Crystal & Case & Functional & Remark & Core-level N 1s binding-energy shift (relative to N bonded to 2 C and Ta in gaseous Ta(NMe2)5, the mean over its unlike such atoms) [eV] \\
\hline
α-cristobalite SiO2(101) surface with 4.9 single silanol groups per nm² & N atom (in C6H19N3OTa; bonded to 2 C and Ta; N-C 1.45 to 1.46 Å, N-Ta 2.00 Å) of the adsorbed product of the step O-Ta(NMe2)4* + H2O → O-Ta(NMe2)3(OH)* + HNMe2 (earlier: Ta(NMe2)5 binds at O-H and loses NMe2 as HNMe2), adsorbed at a surface density of 0.61 × 10¹⁴ per cm² & PBEsol ΔSCF on r²SCAN+rVV10 geometries & not checked against measurements; the product may have lower forms & 0.75 \\